Within WC, the (111) face of Ge (hydrogen-terminated film, 9.8 Å thick) (remark: doubtful: it includes the strain energy of another functional's geometry) is found to have a surface energy relative to the bulk and H2 molecules of 0.334 J/m². Within SevenNet-0 (machine-learned potential), the (010) surface of SnSi2Ge3 (Imm2) (18.2 Å film, hydrogen-capped) is found to have a surface energy relative to the bulk and H2 molecules of 0.063 J/m².